Simulation summary

[SevenNet-0 (machine-learned potential)] orthorhombic Zn₂SiO₄ (zinc silicate) [Pbam], (010) slab, 14.1-Å-thick slab: surface energy per unit area = 0.82 J m⁻²
[PBE+D3(BJ)] 1T-hafnium disulfide, two-dimensional crystal, 2 layers thick: reciprocal of the direction-averaged inverse hole effective mass = 0.260 m_0